RPBE ΔSCF on r²SCAN+rVV10 geometries run on adsorbate-free Mo(110), C atom (bonded to 3 H and N; C-N 1.47 Å; one of 7 alike) of intact adsorbed Mo(NMe2)4, adsorbate coverage of 0.89 per nm² (remark: its lab check passed, but had no case like this; partly dissociated, with a bond stretched by over 18%) finished: C 1s core-level binding energy (CLBE, Fermi-level reference, aligned to one measured peak) = 285.30 eV
rev-vdW-DF2 run on scission of Si3H8* into SiH3SiH2* and SiH3* on Si-terminated WSi2 (112) in its tetragonal form, precovered with 14.5 F atoms per nm², lateral cell area: 1.24 nm² (remark: this method missed its lab check on clean surfaces' barriers; the layer has a lower arrangement that the search missed; the surface itself rearranges; counts from the reactant's rearranged layer; may include a further rebuilding of the surface; a lower path may have been missed; only an estimate, as no saddle converged) finished: E_TS relative to the gas-phase reactant = 2.08 eV
r²SCAN on HSE06 geometries run on cubic Y2O3 (Ia-3), complex formed by an interstitial hydrogen atom and an interstitial hydrogen atom, charge +1, spin 1/2, about C1 symmetry, nucleus: O with 4 Y at 2.26 to 2.33 Å and 1 H at 2.40 Å, 2.4 Å from the atom with the most spin (remark: this charge is never the stable one) finished: electric quadrupole interaction constant eQV_zz/h of O-17 = -1.30 MHz, ∫(ρ↑ − ρ↓) dV over the atom's Voronoi cell = 0.074 electrons
HSE06 hybrid DFT run on rocksalt MgO, magnesium-site vanadium, total spin moment of 2 μB in the +1 charge state and 3 μB in the 0 charge state (remark: such values missed their lab check) finished: luminescence band width at 0 K for capture of an electron by the defect with charge +1 = 0.77 eV, 0 K emission peak width (FWHM) for capture of a VBM hole by the 0 charge state = 0.75 eV